Computed values

monoclinic Al₇BN₈ (space group Cm), substitutional vanadium impurity at the boron site, ordered alloy / DD-RSH-CAM / closest vanadium–nitrogen distance, charge state -1 2.12 angstrom / Δr(V) from the lattice site, q = -1 0.22 angstrom